{"formula": "trigonal PbGeSi4", "sg": "#156", "xc": "PBEsol", "mean density of states in a window of roughly ±0.4 eV centred on E_F [states/eV per atom]": 0.175, "Hill shear modulus [GPa]": 34.26, "VRH-averaged elastic modulus E [GPa]": 88.13, "single-crystal elastic constant C11 [GPa]": 115.7, "single-crystal elastic constant C12 [GPa]": 48.51, "single-crystal elastic constant C13 [GPa]": 39.60}
{"formula": "rhombohedral InSbGeS4", "sg": "#160", "xc": "rVV10", "ΔH_f [eV/atom]": -0.47}
{"formula": "orthorhombic ordered Hf0.25Ti0.75O2", "sg": "#21", "xc": "SCAN+rVV10", "remark": "doubtful: it includes the strain energy of another functional's geometry", "ΔH_f [eV/atom]": -3.56}
{"formula": "In2SeS", "sg": "R3m", "xc": "GAM", "remark": "doubtful: it relaxed to a cell whose proportions differ from the given one's by over 8%", "orientationally averaged effective hole mass (harmonic average) [m_e]": 0.281}